Computed values

compound  functional  remark  result
a-Zn0.36In0.24Sn0.22Mg0.18O1.34  r²SCAN+rVV10  a learned potential made the glass; this method failed its lab check; its conductivities tend to be low  κAF(600 K) 0.889 W/mK
a-Hf0.89Al0.11OxNy (N/(N+O) = 0.07)  r²SCAN+rVV10  a learned potential made the glass; this method failed its lab check; its conductivities tend to be low  κAF(100 K) 0.398 W/mK; κAF(150 K) 0.556 W/mK; κAF(200 K) 0.681 W/mK; κAF(250 K) 0.774 W/mK; κAF(400 K) 0.927 W/mK; κAF(500 K) 0.975 W/mK